Calculated properties

crystal	symmetry	system	theory	remark	result	measured
In2GaBAs4	Pmm2	N-for-As substitution (N_As) (next to 2 B), 1 in 16	HSE12	-	theoretical widest DOS gap near the Fermi level EF 0.733 eV	-
NaBa3RuO6	R-3c	Y-for-Ba substitution (Y_Ba), 1 in 12	r²SCAN+rVV10	not the ground state	theoretical widest DOS gap near the Fermi level EF 1.004 eV; theoretical HOMO-LUMO gap 0.000 eV	-
LiFeSiO4	Pc	-	RS-DDH	-	theoretical widest DOS gap near the Fermi level EF 5.409 eV; theoretical HOMO-LUMO gap 5.409 eV; maximum local spin moment 4.025 Bohr magnetons	-
WO3 (tungstia)	P212121	-	MS0	-	theoretical widest DOS gap near the Fermi level EF 1.739 eV; theoretical HOMO-LUMO gap 1.739 eV	WO3 (P21/c): band gap 2.8 eV (approximate)
Ca2SnO4 (dicalcium stannate)	Pbam	Zr-for-Sn substitution (Zr_Sn), 1 in 4	r²SCANh	-	theoretical widest DOS gap near the Fermi level EF 4.428 eV; theoretical HOMO-LUMO gap 4.428 eV	undoped Ca2SnO4 (Pbam): band gap 5.05 eV
FrLiHgS2	I-4m2	In substituting for Hg, 11.1% In	HSE06	doubtful: the k-mesh, or the interpolation on it, may be too coarse	theoretical widest DOS gap near the Fermi level EF 1.750 eV; M_tot per cell 1 Bohr magnetons; maximum local spin moment 0.034 Bohr magnetons	-
Pb3SnS2Se2	Cmmm	neutral Pb vacancy (next to 2 S and 4 Se), 32-atom cell	HSE06	-	theoretical widest DOS gap near the Fermi level EF 0.721 eV; theoretical HOMO-LUMO gap 0.721 eV	-
SnPtS3Se	C2/m	neutral antisite Pt on the Sn sublattice (Pt_Sn) (next to 4 S and 2 Se), 48-atom cell	evGW0@r²SCAN	-	theoretical widest DOS gap near the Fermi level EF 1.737 eV; theoretical HOMO-LUMO gap 1.737 eV	-